Computed values

r²SCAN+SOC run on LaPd2Zn2 in Fmmm, orthorhombic finished: density of states within about 0.4 eV of the Fermi energy = 0.468 states/eV per atom